DFT results

Ga$_{3}$Al$_{3}$As$_{5}$Sb (P3m1, No. 156), neutral gallium-on-aluminum antisite (site 1 of 3), 36-atom supercell, elemental reference states; PBE+D3 (remark: doubtful: it includes the strain energy of another functional's geometry); defect formation energy 0.27 eV
rocksalt indium nitride (Fm$\bar{3}$m, No. 225), neutral nitrogen vacancy, in the nitrogen-rich limit, using a cell of 32 atoms; r2SCAN+D4; defect formation energy 2.25 eV
Na2SeO4 (Fddd), neutral Na vacancy, 28-atom cell, from the pure elements; DFT (PBEsol) (remark: doubtful: it includes the strain energy of another functional's geometry); defect formation energy 5.09 eV
TiMoCoAl$_{5}$ (P4/mmm, No. 123), neutral aluminum vacancy (next to 8 Al and 4 Mo), 32-atom supercell, elemental reference states; PET-OMat-S (machine-learned potential); defect formation energy 1.99 eV
GaAlN2 (R-3m), neutral N interstitial, 32-atom cell, from the pure elements; PBEsol+D3 (remark: doubtful: it includes the strain energy of another functional's geometry); defect formation energy 4.34 eV
LaBi$_{2}$FeO$_{6}$ (R3, No. 146), neutral bismuth vacancy (site 1 of 2), 30-atom supercell, elemental reference states; DFT (PBE) (remark: doubtful: it includes the strain energy of another functional's geometry); defect formation energy 2.43 eV
rocksalt titanium nitride (Fm$\bar{3}$m, No. 225), neutral titanium vacancy, in the titanium-rich limit, using a cell of 32 atoms; DFT (PBE) (remark: doubtful); defect formation energy 3.41 eV
SiGe (P1, No. 1), neutral silicon vacancy (site 3 of 6), in the silicon-rich limit, using a cell of 24 atoms; DFT-LDA (remark: doubtful: it includes the strain energy of another functional's geometry); defect formation energy 2.86 eV
In$_{5}$P$_{2}$As$_{3}$ (Imm2, No. 44), neutral indium vacancy (next to 4 As), 30-atom supercell, elemental reference states; MACE-MPA-0 (machine-learned potential); defect formation energy 2.06 eV
NbWS$_{4}$ (P$\bar{6}$m2, No. 187), neutral hydrogen at an interstitial site, 24-atom supercell, elemental reference states; PBE+D3(BJ); defect formation energy -0.44 eV
TaV4Mo (F-43m), neutral Mo vacancy, 24-atom cell, from the pure elements; SevenNet-0 (machine-learned potential); defect formation energy 3.77 eV
MgGeN2 (R-3m), neutral H interstitial, 28-atom cell, from the pure elements; rSCAN (remark: doubtful: it includes the strain energy of another functional's geometry); defect formation energy 2.73 eV